Crystal  Space group  Case  Functional  Remark  Substitution energy [eV]
TbGa6  P4/nbm  Si substituting for Ga (5-fold site), 1 in 24  PET-OMat-S (machine-learned potential)  -  0.37
AlNTi2  P63/mmc  P replacing N, 1 in 8  BEEF-vdW  doubtful: it includes the strain energy of another functional's geometry  3.12
Co3FeIr4  C2/m  Ni replacing Ir, 1 in 16  r²SCAN+rVV10  doubtful: it includes the strain energy of another functional's geometry  -0.33
GeS2  P42/nmc  Bi replacing S, 1 in 16  rVV10  -  1.31